DFT results

formula  symmetry  case  functional  result
hafnium titanium nitride Hf₅TiN₆  P3̄m1, No. 164  Zr_{Hf} (site 2 of 3), on 1 of 20 sublattice sites  DFT-r2SCAN  substitution energy E_sub -0.09 eV
magnesium titanium nitride MgTiN₂  Pnma, No. 62  (001) facet, 10.7 Å thick film  PBE+rVV10L  ionization potential 4.11 eV
Hf3TaNb2N6  P3m1  Zr substituting for Hf (site 1 of 3), 1 in 12  MACE-MPA-0 (machine-learned potential)  substitution energy E_sub 0.20 eV
chalcopyrite Ga2PAs  I-42d  -  PET-OMat-S (machine-learned potential)  volume 22.3 Å³/atom
Cd₂SeTe  P4̄m2, No. 115  neutral V_{Se}, supercell size: 32 atoms  HSE06@PBE  calculated widest gap in the density of states around E_F 1.603 eV; calculated E_gap (HOMO-LUMO) 1.603 eV
MnFeNi₆ intermetallic  P4/mmm, No. 123  Li_{Ni} (next to 4 Mn and 8 Ni), 4.17% Li-doped, under -2% (001) epitaxial strain  DFT-PBEsol  a-axis length 3.429 Å; length of lattice vector c 7.162 Å; average distance from the impurity site to the 12 nearest atoms 2.482 Å; volumetric strain based on volume per atom 0.046 %
zirconium hafnium silicide ZrHfSi₂  P2₁/m, No. 11  Ge_{Si} (next to 3 Hf, 2 Si and 4 Zr), on 1 of 16 sublattice sites  DFT-PBEsol  electronic DOS in a window of about ±0.4 eV centered on the Fermi energy 0.291 states/eV per atom
ScSb₃Te₆  Cm, No. 8  neutral V_{Te} (site 3 of 6), 30-atom supercell, referenced to the pure elements  PBE+D3(BJ)  defect formation enthalpy ΔH_f 3.37 eV